Computed values

1. MnP-type palladium monosilicide (space group Pnma): PET-OMat-S (machine-learned potential) (remark: without LO-TO splitting) highest Γ-point phonon frequency 359 cm⁻¹
2. cubic AuMoZrHf (space group F-43m): BEEF-vdW single-crystal elastic constant C44 66.07 GPa, direction-averaged Drude plasma frequency 4.755 eV, ρ0λ averaged over transport directions 10.02 10⁻¹⁶ Ω m², Poisson's ratio (Voigt–Reuss–Hill average) 0.344, polycrystalline longitudinal sound velocity 4.238 km s⁻¹, speed of sound (shear waves, polycrystal) 2.064 km s⁻¹
3. tetragonal IrLaMgGe2 (space group I-4m2): DFT (PBEsol) ΔEf -0.68 eV per atom
4. rhombohedral Te2As2S (space group R-3m), at 1 gigapascals: HSE06+D3(BJ) calculated bandgap energy 0.81 eV
5. TiNbGaAl (space group Pmmm), -1% biaxial strain in the (100) plane: r2SCAN+SOC atomic volume 15.9 Å^3/atom
6. CaScCuTe3 (space group Cmcm): PET-OMAD-S (machine-learned potential) ΔEf -1.07 eV per atom
7. rhombohedral AlGa3BAs5 (space group R3m): DFT (PBEsol) softest optical mode frequency at q = 0 (negative if unstable) 45.24 cm⁻¹
8. tetragonal Ag8ScZr (space group P4/m): DFT (PBEsol) calculated bandgap energy 0.00 eV